Simulation summary

## Cu2Pb3Se3Te2 (space group R-3m)
PET-OMat-S (machine-learned potential) results
single-crystal elastic constant C11: 49.83 GPa
single-crystal elastic constant C12: 54.08 GPa
single-crystal elastic constant C13: 45.67 GPa
single-crystal elastic constant C33: 78.42 GPa
single-crystal elastic constant C44: 2.99 GPa

## cubic Au₇Ge (space group Fm3̄m)
HSE results
remark: doubtful: it includes the strain energy of another functional's geometry
E_form: 0.07 eV/atom

## orthorhombic Al₂SnS₄ (space group Cmcm)
MACE-MPA-0 (machine-learned potential) results
E_form: -0.77 eV/atom

## orthorhombic SeOH₂ (space group Pca2₁)
rev-vdW-DF2 results
remark: doubtful
hole effective mass (harmonic mean over directions): 3.544 mₑ